First-principles data

## Au₂In₃Sn (R3m)
DFT-PBEsol results
lattice constant a: 4.639 Å
lattice constant c: 22.85 Å
density: 10.03 g/cm³
mean distance to the nearest neighbour: 2.832 Å
shortest distance from In to its first shell of neighbours: 2.819 Å
longest distance from In to its first shell of neighbours: 2.888 Å

## BiSbSeTe₂ (P2₁/m), +1.2% strain applied along the [100] axis
PBE+D3(BJ) results
lattice constant a: 7.445 Å
lattice constant b: 4.231 Å
lattice constant c: 10.13 Å
density: 7.147 g/cm³
mean distance to the nearest neighbour: 2.995 Å
shortest distance from Te to its first shell of neighbours: 2.958 Å

## strontium aluminum niobate (P4/mmm)
DFT (LDA) results
lattice constant a: 3.889 Å
lattice constant c: 7.698 Å
density: 5.578 g/cm³
mean distance to the nearest neighbour: 2.057 Å
shortest distance from Nb to its first shell of neighbours: 1.940 Å
longest distance from Nb to its first shell of neighbours: 1.945 Å

## Ga6P2AsSb3 (Pm), -2.4% biaxial strain in the (001) plane
DFT-PBEsol results
lattice constant a: 6.952 Å
lattice constant b: 4.014 Å
lattice constant c: 10.19 Å
density: 5.373 g/cm³
mean distance to the nearest neighbour: 2.437 Å
shortest distance from P to its first shell of neighbours: 2.357 Å

## CoAgGa2 (Amm2)
DFT-PBE results
lattice constant a: 3.958 Å
lattice constant b: 2.711 Å
lattice constant c: 12.74 Å
density: 7.442 g/cm³
mean distance to the nearest neighbour: 2.487 Å

## Sc₄Mn₂Ni₂Ge₃ (Cmcm)
DFT-PBE results
lattice constant a: 4.104 Å
lattice constant b: 9.835 Å
lattice constant c: 18.51 Å

## AlB₂Sb₃ (Cmc2₁), at a pressure of 16 GPa
DFT (r2SCAN) results
lattice constant a: 3.642 Å
lattice constant b: 20.20 Å
lattice constant c: 6.048 Å
density: 6.180 g/cm³
mean distance to the nearest neighbour: 2.245 Å
mean distance from the Sb site to its first shell of neighbours: 2.208 Å

## zinc monoxide (P4/mmm), -3% (001) biaxial strain
rev-vdW-DF2 results
lattice constant a: 2.755 Å
density: 5.014 g/cm³
mean distance to the nearest neighbour: 1.948 Å
shortest distance from O to its first shell of neighbours: 1.948 Å
longest distance from O to its first shell of neighbours: 1.948 Å
experiment: unstrained ZnO (zincite, P63mc): density 5.61 g/cm³